Calculated properties

Crystal & Symmetry & Case & Method & Remark & Result \\
\hline
H3SiNMe2 adsorbed on the clean Re(0001) surface & - & intact molecule, surface coverage 0.95 nm^-2 & r²SCAN+rVV10 & - & E_def(surface) 0.19 eV; adsorbate preparation energy 2.01 eV; interaction energy (E_int) of the distorted fragments, adsorbate and surface -5.85 eV; adsorption energy contribution from nonlocal vdW correlation -0.64 eV \\
reaction Sc(acac)3(g) + 1/3 Si3H8(g) → ScSi(s) + 9/4 CH3C(O)CHCCH2(g) + 15/4 CO(g) + 61/12 H2(g) & - & acac: acetylacetonate & r²SCAN+rVV10//rev-vdW-DF2 & this method missed its lab check, putting depositions too far uphill & electronic energy of reaction 15.88 eV; Gibbs reaction energy at 200 °C, all gases at 1 bar each 7.70 eV; Gibbs reaction energy at 300 °C, all gases at 1 bar each 6.27 eV; Gibbs reaction energy at 400 °C, all gases at 1 bar each 4.84 eV \\
cristobalite-like germanium diselenide & I-42d & manganese replacing germanium & r²SCAN+rVV10 & - & shortest Mn–Se bond length, q = -2 2.49 angstrom; distance of the Mn atom from the lattice site, charge -2 0.02 angstrom \\
wurtzite GaN with Be on 12.5% of the cation sites and Ge on 12.5% of the cation sites & - & stress-free, one quasi-random Ga36Be6Ge6N48 cell & HSE06 hybrid DFT & not checked against measurements & kt2 (electromechanical coupling) 0.9 % \\
initially clean Si(100)-p(2×2) with buckled dimers after adsorption of 13.5 N atoms per nm² & - & reaction 1/2 N2(g) → N(surface), surface area of 1.18 nm² per cell & HSE06//r²SCAN+rVV10 & r2SCAN+rVV10 missed its lab check on metals; a rebuilt layer, which a real surface needn't reach & ΔEr averaged over coverage from 0 to this value -1.49 eV; incremental reaction energy, averaged from 10.2 per nm² up to this coverage -1.84 eV \\
gaseous GaMe2Br & - & name: bromodimethylgallium & binary-encounter-Bethe (BEB) theory on G0W0 levels//ωB97X-D3(BJ) & not checked against measurements & electron impact energy at maximum σ_ion 68 eV \\
(100)-oriented orthorhombic Hf0.5Zr0.5O2 on amorphous SiO2 & - & Zr atom (bonded to 6 O at 1.99 to 2.61 Å and 1 Cl at 3.13 Å; bonded to the added Cl; 1.5 Å into the orthorhombic Hf0.5Zr0.5O2 from the interface) at an O vacancy with added Cl (charge +3; 0.5 Å into the amorphous SiO2 from the interface) in a stack & HSE06 ΔSCF & atoms' shifts narrowly missed their lab check; one small model of the interface; the alloy is an ordered stand-in & Zr 3d chemical shift relative to the same atom in the absence of the defect 0.74 eV \\
amorphous ternary oxide containing indium and gallium in a mole ratio of 1 to 2 & - & Ga atom (neighbours O at 1.87, 1.92, 2.13 and 2.18 Å; H at 1.55 Å; nearest metal Ga at 2.87 Å; 1.55 Å from the defect) at an O vacancy holding one H (charge +1; as H on metal; the missing O was bonded to 2 In and 1 Ga; nearest metals Ga at 1.9 Å, In at 2.7 Å, Ga at 3.0 Å, Ga at 3.2 Å and In at 3.2 Å) & r²SCAN ΔSCF & not checked against measurements; a learned potential made the glass; without the cell's charged background, about 0.2 eV higher per unit of positive charge & Ga 2p core-level shift (CLS) from the mean Ga binding energy in the pristine film 0.09 eV \\
one F atom replacing one O atom in amorphous Ga-Zn oxide (Ga:Zn atomic ratio 2:1) & - & 3-fold O site, pre-defect bonds to Ga of 1.86/1.92/2.02 Å & HSE06 (relaxed in HSE06) & a learned potential made the glass; not checked against measurements; one site in one model & Fermi level, counted upwards from the conduction band minimum, at which the ion takes two electrons and parts into a neutral O vacancy and a distant ion (charge +1) 0.27 eV \\
the reaction SiCl(CH3)3* → SiCl(CH3)2* + CH3* on Cu(111) & - & - & rev-vdW-DF2 & this method missed its lab check; a lower path, on which other bonds change too, may exist; only an estimate, as no saddle converged & activation barrier relative to the adsorbed reactant 1.45 eV; apparent activation energy relative to the gas-phase reactant 1.01 eV \\
isolated Co adatom on Mo(110) whose top layer contains Bi at a fraction of 1/4 & - & - & DFT (PBEsol) & the same calculation in r2SCAN+rVV10 missed its lab check on metal adatoms; the adatom is metastable, as it's lower once it enters or rearranges the surface; functionals disagree on its spin; the added element's arrangement is assumed & adsorption energy relative to the free atom (negative = bound) -4.450 eV \\
hexagonal Co (cobalt) & P6_3/mmc & close-packed ledges of alternating A and B character on the (0001) surface plane, not reconstructed, height of one monolayer & LDA on rescaled PBEsol geometries & not checked against measurements; not resolved from the numerical error & step-step interaction coefficient A (energy per unit length A/w², terrace width w) 15 meV Å \\
oxygen vacancy with 2 incorporated fluorine atoms near the interface of amorphous HfO2 on amorphous Al2O3 & - & 0.1 Å from interface 1 on the amorphous Al2O3 side & HSE06 hybrid DFT & one site in one model; includes a wider rearrangement of the stack; involves a charge at which the stack's own anions bond to each other; its depth differs with its charge; this method missed its lab check & Fermi level above the amorphous HfO2 VBM at which charge states +2 and 0 have equal formation energy 1.35 eV \\
GaP (F-43m) with S on 6.25% of the P sites (1.5×10²¹ cm⁻³) & - & periodic array of neutral dopants, at the undoped r2SCAN lattice, no spin-orbit coupling & HSE06 on r²SCAN geometries & not checked against measurements; the sampled k-points may miss some valleys & Fermi energy measured from the bottom of the conduction band 0.345 eV \\
the reaction HCN* → CH* + N* on Pt(111) & - & - & rev-vdW-DF2 & - & C-N bond length in the transition state (breaking bond) 1.80 angstrom; abs(ν_imag) at the TS, rigid slab 389 cm⁻¹; q_ads(TS), net Bader charge -0.61 e; ZPE difference between transition state and initial state -0.06 eV \\
α-cristobalite SiO2(101) with 4.9 single silanols per nm² & - & band of the O-H stretch of weakly hydrogen-bonded OH bonded to Si (2 modes per cell) at the reacting site after the step O-MoCl4* + SiH4 → O-MoHCl3* + SiH3Cl (earlier: MoCl5 binds at O-H and loses Cl as HCl), 1.6 nm² cell & DFT (PBEsol) & such values missed their lab check in r2SCAN+rVV10; the product may have lower forms & intensity-weighted average harmonic wavenumber 3556 cm⁻¹ \\
Ge at the Σ7 (0001) twist boundary in hexagonal close-packed Ru & - & substitutional at the most open Ru site, one solute per 1.33 nm² & r2SCAN meta-GGA & this method missed its lab check & energy change on moving the solute from a substitutional site in bulk Ru to the segregation site -0.71 eV \\
monoclinic InGaZnO4 (IGZO) & P2/m & complex formed by lithium replacing zinc and magnesium replacing zinc, Ga and Zn ordered in rows, charge +1, spin 1, about Cs symmetry, nucleus: O with 1 Ga at 1.92 Å, 1 Li at 1.99 Å and 1 Zn at 2.04 Å, with the most spin, mean of 2 alike & HSE06 hybrid DFT & - & net p-electron spin within the atom's projector augmented-wave sphere 0.680 electrons \\
cerium-doped HfO2 in the polar Pca2_1 phase, Ce on 6.25% of cation sites & - & Hf30Ce2O64 SQS (one configuration), (001) film strained biaxially by +1%, collective polarization reversal, o-t-o path & HSE06 on r²SCAN+rVV10 geometries & not checked against measurements; the tetragonal structure is distorted & ferroelectric switching barrier 69.2 meV per formula unit \\
reaction AlH3(N(CH3)3)* → AlH2(N(CH3)3)* + H* on Al/Ni-terminated NiAl(110) precovered with 3.0 Me-amd per nm² & - & 1.64 nm² cell, Me-amd: N,N'-dimethylacetamidinate & rev-vdW-DF2 & this method missed its lab check on clean surfaces' barriers; getting through the layer probably has a higher barrier; it binds differently on the clean surface; the clean surface's cell may differ in width & coverage-induced shift of the transition-state energy from its clean-surface value, both relative to the gas phase 1.56 eV \\
clean NiSi(010) surface (indexed in Pnma with b as the shortest axis) & - & N atom (in C8H24N4Ta; bonded to 2 C and Ta, and to Ni of the surface) of reacted Ta(NMe2)5 (split into C8H24N4Ta (on Ni and Si) and C2H6N (on Ni and Si)), adsorbed at a surface density of 0.44 × 10¹⁴ per cm² & r²SCAN ΔSCF on r²SCAN+rVV10 geometries & not checked against measurements; the thin slab distorts; the surface is metastable, as it has a lower form; other products may be lower & core-level N 1s binding-energy shift (relative to N bonded to 2 C and Ta in gaseous Ta(NMe2)5, a mean over 5 such atoms, after adding the adsorbate-free surface's work function) 1.10 eV; initial-state part of the N 1s shift (relative to N bonded to 2 C and Ta in gaseous Ta(NMe2)5, a mean over 5 such atoms, after adding the adsorbate-free surface's work function) 3.13 eV; final-state (screening) part of the N 1s shift (relative to N bonded to 2 C and Ta in gaseous Ta(NMe2)5, a mean over 5 such atoms, after adding the adsorbate-free surface's work function) -2.03 eV \\
rhodium (100) surface with adsorbed CO & - & in-plane cell area 1.16 nm² & optB88-vdW//rev-vdW-DF2 & a forced packing, past saturation & adsorption energy per adsorbate averaged over the adlayer, 15.5 per square nanometre, negative if bound -1.36 eV \\
β-phase Si3N4 (0001) surface with areal densities of 6.0 NH2/nm² and 6.0 NH/nm² & - & band of the scissor of NH2 bonded to Hf and Si (mixed with the scissor of NH2 bonded to Hf; 4 modes per cell) at the reacting site before the step N-HfCl2(NH2)* + NH3 → N-HfCl(NH2)2* + HCl (earlier: HfCl4 binds at N-H and loses Cl as HCl, then NH3 replaces the grafted group's Cl with NH2, releasing HCl), in-plane cell area of 1.5 nm² & rev-vdW-DF2 & such values missed their lab check in r2SCAN+rVV10 & intensity-weighted average harmonic wavenumber 1510 cm⁻¹ \\
zinc-blende AlP & F-43m & Cu on Al's site, with the pure elements as reservoirs & HSE06 hybrid DFT & not checked against measurements & formation energy ΔEf with the Fermi level at the center of the bandgap 2.94 eV; equilibrium charge state for a mid-gap Fermi level -1 e; formation energy at the VBM for charge state 0 3.33 eV; formation energy at the VBM for charge state -1 4.08 eV; formation energy at the VBM for charge state -2 5.45 eV \\